DFT results

PBEsol gives cubic Cs<sub>2</sub>Se (dicesium selenide) (Fm-3m, No. 225) an energy of formation of -1.10 eV/atom.
PET-OMat-S (machine-learned potential) predicts that tetragonal Cu<sub>2</sub>TlInSe<sub>4</sub> (I-4, No. 82) has an energy of formation of -0.33 eV/atom.
PET-OMat-S+D3(BJ) (machine-learned potential) predicts that In3GaSe2S2 (P3m1) has an energy of formation of -0.55 eV/atom.
PET-OMat-S+D3(BJ) (machine-learned potential) predicts that bulk Janus 3R-MoSSe has an energy of formation of -0.84 eV/atom.
PBE+D3(BJ) gives tetragonal AlInB<sub>2</sub>Sb<sub>4</sub> (P-4m2, No. 115) (SL with (m, n) = (1, 1)) an energy of formation of 0.38 eV/atom.
PBEsol gives monoclinic Al<sub>3</sub>P<sub>2</sub>As (Cm, No. 8) an energy of formation of -0.52 eV/atom.
PBEsol predicts that WMoP2SbAs (Pm) (2 + 2 superlattice) has an energy of formation of -0.21 eV/atom.
SevenNet-0 (machine-learned potential) gives monoclinic TaNbAsP (Pm, No. 6) (SL with (m, n) = (2, 2)) an energy of formation of -0.74 eV/atom.